Within rev-vdW-DF2, W–Br bond cleavage in adsorbed WBr, leaving W* and Br*, on tetragonal WSi2(112) with Si termination (remark: this method puts whole depositions too far uphill) is found to have a reaction energy at infinite separation of the adsorbed species of 0.99 eV. Within rev-vdW-DF2, the reaction Ru(CH2CHCHCH2)(PhEt)* → Ru(cyclo[C(CHCH3)CHCHCHCHCH])(CH2CHCHCH2)* + H* on Ru(0001) (PhEt: ethylbenzene) (remark: this method puts whole depositions too far uphill) is found to have a reaction energy at infinite separation of the adsorbed species of -1.22 eV. Within optB88-vdW//r2SCAN+rVV10, the reaction O-H* + MoO2Cl2 → O-MoO2Cl* + HCl on O-covered TiN(111) (1 ML O in the sites the next N layer would occupy), 1/3 of the O carrying H (0.93 nm² surface unit cell) (remark: not checked against measurements) is found to have a ΔE_rxn (separated reactants → adsorbed products) of -0.87 eV, an overall reaction energy, separated reactants to separated products of -0.36 eV and a ΔE_des (gaseous product) of 0.51 eV. The etch step (*O)2Si(CH3)2 + HF(g) + HF(g) → (*O)SiF(CH3)2 + *OH + HF(g) (HF breaking the Si-O back bond, with a second HF as the proton's relay) on amorphous SiO2 with 4.1 Si-CH3 per nm² (at the Si that starts bonded to O at 1.64, O at 1.65, C at 1.84 and C at 1.85 Å, whose 1.65 Å bond breaks, 1.45 nm² cell) was studied in HSE06-D3(BJ)//r2SCAN+rVV10 with a ωB97M-V cluster correction (remark: not checked against measurements; may include the release of crowding strain; one patch of a glass that a learned potential made; one site of one small amorphous model), where its overall reaction energy (isolated reactants to isolated products) equals -0.64 eV and its ΔE_rxn from isolated reactants to adsorbed products (before desorption) equals -0.82 eV. Within r2SCAN+rVV10//rev-vdW-DF2, the dissociation step *CHCH(C)O → *CHCHO + *C on the (211) facet of Ir (remark: not checked against measurements) is found to have a reaction energy at infinite separation of the adsorbed species of -0.69 eV. Within r2SCAN+rVV10, the reaction Ru(C6H6)(chd) → Ru(C6H6)* + chd (Ru(C6H6)(chd) = (benzene)(1,3-cyclohexadiene)ruthenium) at a full inhibitor layer of acetic acid (bound by AcOH + NH2* → C2H3O2* + NH3; 4.3 per nm²) on non-crystalline Si3N4 with 4.3 surface NH2 and 4.3 surface NH per square nanometer (1.16 nm² surface unit cell) (remark: not checked against measurements; its edge-sharing tetrahedra may be unusually reactive; one patch of a glass that a learned potential made; the slab has a lower form) is found to have an overall reaction energy, separated reactants to separated products of 2.55 eV. Within RPBE//r2SCAN+rVV10, the reaction HBpin → B(pin)* + H* (HBpin = pinacolborane) on clean W(110) surface (1.13 nm² surface unit cell) (remark: not checked against measurements) is found to have a ΔE_rxn (separated reactants → adsorbed products) of -0.55 eV. the CH2CHCHCHO + O → CH2CHCHCO + OH reaction with all species adsorbed on Rh(211) was studied in optB88-vdW//rev-vdW-DF2 (remark: not checked against measurements), where its reaction energy at infinite separation of the adsorbed species equals 0.09 eV.